## RbPdGa4Ge2 (P4/mmm, tetragonal), (001) slab
r2SCAN+rVV10 results
vacuum work function: 2.20 eV

## Pa3Si5Se2 (I4/mmm, tetragonal)
DFT-r2SCAN results
density: 8.31 g/cm^3
formation energy with respect to competing phases: 45 meV/atom
cohesive energy per atom: 5.53 eV per atom
total DOS at the Fermi energy: 0.83 per eV per atom

## Lu2V2Si3O12 (I41/acd, tetragonal)
r2SCAN+U+rVV10 results
computed minimum direct band gap: 1.79 eV

## GaTeI (Pnnm, orthorhombic), Sb_Te
the study of a defect (r2SCAN+rVV10, against HSE06's band edges, with one trapped carrier's self-interaction removed) results
defect formation enthalpy at mid-gap EF under the growth conditions most favourable to the defect: 0.41 eV